Within hybrid DFT (HSE06), the sulfur self-interstitial in Ta2PdS6 (tantalum palladium sulfide) (#12) is found to have an ε(2+/0) − Ev of 0.13 eV and an Ec − ε(2+/0) of 0.17 eV.